First-principles data

Q: What does r2SCAN give for the WCo4Al(10-10) surface (P-3m1, trigonal) (8.0 Å thick)?
A: The mean distance to the nearest neighbour is 2.394 Å, the distance between the film's outermost nuclei is 6.953 Å and the shortest distance between two atoms is 2.264 Å.

Q: What does PET-OMAD-S (machine-learned potential) give for the TiNbSi4(110) surface (F222, orthorhombic) (4.1 Å thick)?
A: The surface energy is 1.94 J/m².

Q: What does AM05 give for the (11-20) surface of cesium hexafluoroiodate(V) (R-3, rhombohedral) (12.2 Å thick)?
A: The electron affinity is 3.59 eV.

Q: What does HISS give for YSc3CNS2 (C2/m)?
A: The calculated band gap is 0.00 eV.

Q: What does v2-sregTM give for CaZn2Sb2 (Amm2)?
A: The density of states within about 0.4 eV of the Fermi level is 0.126 states/eV per atom.

Q: What does HISS give for the MgLa2HfO6(11-20) surface (R-3, rhombohedral) (5.7 Å thick)?
A: The ionization energy is 6.96 eV.

Task: estimate the r2SCAN result for the Ca2NiC2(010) surface (P-3m1, trigonal) (4.4 Å thick).
Answer: surface energy 0.63 J/m²

Task: estimate the HSE06 result for a neutral Bi-on-Br antisite defect (BiBr) in a sheet of bismuth selenobromide (cell size N_atoms = 36).
Answer: height between the outermost atoms 3.907 Å, mean outward shift of the defect site's first shell of neighbours -0.008 Å and largest shift of a host atom 0.166 Å

Q: What does SCAN+rVV10 give for InSbS3 (Cm)?
A: The volume is 23.5 Å³ per atom.

Task: estimate the PBEsol result for BaLaAu2Sn2 (P-3m1, trigonal).
Answer: volume 27.6 Å³ per atom

Task: estimate the HSE06 result for the (010) surface of Sc2HfPd3Ge3 (Amm2) (17.4 Å film).
Answer: calculated band gap 0.00 eV

Q: What does r2SCAN+SOC give for the Pd2Sn4Sb(0001) surface (R-3m, rhombohedral) (9.5 Å thick)?
A: The calculated band gap is 0.00 eV.

Task: estimate the HSE06 result for Ta2InSe2S2 (Cm, monoclinic).
Answer: density of states within about 0.4 eV of the Fermi level 0.306 states/eV per atom

Q: What does SG4 give for substitutional La on the Ba site (LaBa) in BaPt2Ga2 (I4/mmm, tetragonal) (substituted fraction x = 1/5)?
A: The density of states within about 0.4 eV of the Fermi level is 0.574 states/eV per atom.

Task: estimate the HSE06 result for a neutral Zn vacancy (VZn) (next to 4 Al, 4 Ta and 4 Zn) in Ta2Zn3Al3 (Pmmm, orthorhombic) (32-atom supercell, referenced to the pure elements) (remark: doubtful: it includes the strain energy of another functional's geometry).
Answer: formation energy 1.27 eV

Q: What does LDA give for Sr2As5P (Cm, monoclinic)?
A: The calculated band gap is 0.00 eV.

Task: estimate the PBEsol result for the (311) surface of Ag3Te (Pm-3m) (7.7 Å film).
Answer: ionization energy 5.04 eV

Task: estimate the PBEsol result for a (100) film of YZrAs (about 8 Å thick (on the ordered crystal's own axes), with Tb for the outermost Y).
Answer: mean distance to the nearest neighbour 2.841 Å, height between the outermost atoms 6.318 Å and distance from a replaced site to the nearest atom of the rest of the film 2.929 Å

Q: What does HSE06 give for Ca2CdSbBi (Cmc21, orthorhombic)?
A: The calculated smallest direct gap is 0.566 eV and the hole mass (harmonic mean over directions) is 0.124 m_e.

Q: What does r2SCAN give for the Ti3In2Se6(010) surface (C2/m, monoclinic) (10.6 Å thick)?
A: The density of states within about 0.2 eV of the Fermi level is 0.551 states/eV per atom.

Task: estimate the r2SCAN result for a (100) thin film of CoAu2Zn5 (~8 Å thick, indexed on the ordered crystal's axes, outermost Au replaced by Ag) (remark: doubtful: the cell isn't fully relaxed).
Answer: density of states within about 0.2 eV of the Fermi level 0.273 states/eV per atom, spin polarisation near the Fermi level -10.49 % and largest spin moment on one atom 1.754 μB

Task: estimate the DSH result for half-Heusler TiCoAs (F-43m).
Answer: calculated band gap 1.33 eV

Task: estimate the PBEsol result for the Mg3La2Zn3(11-20) surface (R3m, rhombohedral) (10.0 Å thick).
Answer: density of states within about 0.2 eV of the Fermi level 0.605 states/eV per atom

Q: What does PBEsol give for a neutral In vacancy (VIn) (site 4 of 4) in In2AlPAs2 (P1, triclinic) (24-atom supercell, referenced to the pure elements) (remark: doubtful)?
A: The formation energy is 3.57 eV.